First-principles data

compound, system, functional, remark, result
monoclinic zirconium oxide, "(Ge_{Zr}–Ta_{Zr}) defect complex, defect charge 0, electron spin 1/2, point symmetry ~C1", r²SCAN on HSE06 geometries, this charge is never the stable one, net spin magnetization summed over all Ge sites 0.47 electrons; net spin magnetization summed over all O sites 0.46 electrons; net spin magnetization summed over all Ta sites 0.01 electrons; net spin magnetization summed over all Zr sites 0.05 electrons
clean Mo(110), "C atom (bonded to H, C and 2 Co, and to 3 Mo of the surface) of intact adsorbed dicobalt hexacarbonyl tert-butylacetylene, coverage 0.65 × 10¹⁴ cm⁻²", r²SCAN on r²SCAN+rVV10 geometries, "partly dissociated, with a bond stretched by over 18%", "atoms-in-molecules (AIM) charge on C in the ground state -0.79 e; Bader charge on core-ionised C, counting the hole's positive charge -1.32 e; increase in the adsorbate's Bader electron population with the core hole (an overestimate of the charge transfer) 0.96"